Simulation summary

Q: What does WC give for Mn2Ni4ZnGe (C2/m)?
A: The density of electronic states g(E) within roughly 0.2 eV on either side of the Fermi level is 0.478 states/eV per atom, the spin polarisation near the Fermi level is 4.03 % and the highest spin magnetic moment among all atomic sites is 3.139 Bohr magnetons.

Q: What does LDA give for NaSrTa2O6 (Cmmm) (+2% biaxial strain in the (001) plane)?
A: The density of electronic states g(E) within roughly 0.2 eV on either side of the Fermi level is 0.167 states/eV per atom, the E(ε) − E(0) is 8.246 meV atom⁻¹ and the direction-averaged in-plane stress σ_ip (positive for tension) is 5.785 GPa.

Task: estimate the r2SCAN result for TaWIr3Cu (R3m).
Answer: density of electronic states g(E) within roughly 0.2 eV on either side of the Fermi level 0.808 states/eV per atom

Task: estimate the r2SCAN+D3(BJ) result for AuAgGa2 (Fm-3m).
Answer: density of electronic states g(E) within roughly 0.2 eV on either side of the Fermi level 0.345 states/eV per atom and Fermi-surface average of v_F 12.24 10⁵ m/s